hafnium vanadium oxide (HfV3O8) in Pc | r2SCAN+U | shear modulus 90 GPa | Young's modulus 233 GPa
CrHf2Ge2TaN8 in P222_1 | PBEsol | largest atomic moment 1.91 μB | magnetisation 0.00 T | size of the spin polarisation at Fermi level 0.00 % | lead of parallel spins over the best other order -13 meV per magnetic atom
Sr4La4Al6WSiO24 in Cmmm | HSE06 | highest vibration at Γ, without the longitudinal shift, in HSE06 930 cm⁻¹
LiInGeO4 in Pnma | HSE06 | formation energy -1.84 eV per atom
Se5S in C2, temperature: 600, bands: hse06, carriers: holes, doping: 19 | perturbation theory (r2SCAN) | electronic permittivity, as AMSET was given it 9.3
Zn2Sc3SbS8 in R-3m, start: r²SCAN, carriers: holes | G0W0 from r2SCAN | hole mass by G0W0, in the lightest direction 0.38 mₑ | hole mass by G0W0, in the heaviest direction 1.19 mₑ | assured density-of-states mass of the holes by G0W0 3.57 mₑ | complexity factor of the holes by G0W0 11.5 | assured complexity factor of the holes by G0W0 11.5
Ca4Sb2S (112) in I-42d | r2SCAN+rVV10 (remark: may be polar) | surface energy 0.73 J/m²
LiNbIr8 in Cm | r2SCAN | reflectance at 58.4 nm by TDDFT 30.1 % | reflectance at 30.4 nm by TDDFT 2.95 % | depth of absorption at 58.4 nm by TDDFT 4.1 nm | depth of absorption at 30.4 nm by TDDFT 11.1 nm
ruthenium zinc silicide (Ru3ZnSi4) in P-4n2 | HSE06 | magnetic moment 0.00 μB per atom
NaAsSeS in Cc | r2SCAN | electronic permittivity by r2SCAN 6.79
lutetium rhenium nitride (LuReN2) in I-42d | r2SCAN | density 12.72 g/cm³ | energy above competing phases 572 meV/atom | cohesive energy 5.86 eV/atom | states at Fermi level 0.49 per eV per atom
Li2Ti3Pt2CuAl3 in Imm2 | B3LYP | computed band gap 1.14 eV
molybdenum osmium nitride (Mo2Os2N) in P-6m2 | Meep, on r2SCAN | wire-grid extinction ratio at 365 nm 46.0 dB | wire-grid transmittance at 365 nm 61 %
Cu9Cd3SnSb3S13 in P1 | HSE06 | computed least direct gap 2.01 eV | density 4.96 g/cm³ | energy above competing phases 9 meV/atom
TaN in P-62m, (11-20) surface | r2SCAN | surface energy 2.90 J/m²
strontium palladium oxide (Sr2PdO3) in Immm, (001)-oriented surface | r2SCAN+rVV10 | surface energy 0.89 J/m²